With SCAN, we obtain for PbSrRu<sub>2</sub>O<sub>6</sub> (space group Amm2) (keeping the BaSrRu<sub>2</sub>O<sub>6</sub> lattice) an electronic density of states near the Fermi level (within about 0.2 eV) of 0.542 states/eV per atom. With BLYP, we obtain for BiAlNi₆ (space group Pmm2) (remark: doubtful) an electronic density of states near the Fermi level (within about 0.2 eV) of 0.742 states/eV per atom. With DFT (PBE), we obtain for MnTe (space group P6<sub>3</sub>/mmc) (pressurized to 4 GPa) (remark: doubtful) an electronic density of states near the Fermi level (within about 0.2 eV) of 0.457 states/eV per atom. With WC, we obtain for Mn<sub>2</sub>Te<sub>3</sub> (space group R-3c) (biaxial ε<sub>∥</sub> = +1.6%, (0001) plane) an electronic density of states near the Fermi level (within about 0.2 eV) of 0.736 states/eV per atom and a largest local spin magnetic moment μ<sub>spin</sub> of 2.894 μB. Calculations on Hf2Ti3B2C3 (space group Cm) with DFT-LDA yield an electronic density of states near the Fermi level (within about 0.2 eV) of 0.307 states/eV per atom. With vdW-DF-C09, we obtain for ZrTiSi<sub>2</sub> (space group P2<sub>1</sub>/m) (biaxial ε<sub>∥</sub> = -0.8%, (001) plane) an electronic density of states near the Fermi level (within about 0.2 eV) of 0.302 states/eV per atom. With DFT (PBE), we obtain for an isolated sheet of TiSe<sub>2</sub> (+0.5% in-plane biaxial strain) an electronic density of states near the Fermi level (within about 0.2 eV) of 0.261 states/eV per atom, an energy relative to the unstrained structure of -0.047 meV atom⁻¹ and a mean normal membrane stress (tension positive) of 0.359 N/m. Calculations on LuIn<sub>2</sub>Ga (space group P4/mmm) ([100] axis strained uniaxially by +0.8%) with DFT (PBEsol) yield an electronic density of states near the Fermi level (within about 0.2 eV) of 0.397 states/eV per atom, an average electron speed at the Fermi level of 7.497 10⁵ m/s and a σ (uniaxial, tension positive) of 0.608 GPa. Calculations on Zr<sub>5</sub>C<sub>3</sub>Si<sub>2</sub> (space group C2/m) (pressurized to 3 GPa) with optB88-vdW yield an electronic density of states near the Fermi level (within about 0.2 eV) of 0.286 states/eV per atom. With r2SCAN meta-GGA, we obtain for Mo<sub>2</sub>Ag<sub>2</sub>Cu (space group I4mm) (applied [100]–[001] shear of +6.75%) an electronic density of states near the Fermi level (within about 0.2 eV) of 0.698 states/eV per atom. With DFT (PBE), we obtain for MoAg (space group Cmmm) ((100) biaxial strain, ε<sub>∥</sub> = -2.4%, ε<sub>⊥</sub> = 0) an electronic density of states near the Fermi level (within about 0.2 eV) of 0.657 states/eV per atom, an average electron speed at the Fermi level of 5.897 10⁵ m/s, an energy relative to the unstrained structure of 22.33 meV atom⁻¹ and a mean in-plane stress σ<sub>∥</sub> (positive = tensile) of -9.232 GPa. Calculations on Si<sub>3</sub>Sn (space group Cm) (keeping the Ga<sub>3</sub>Sn lattice) with r2SCAN meta-GGA yield an electronic density of states near the Fermi level (within about 0.2 eV) of 0.486 states/eV per atom.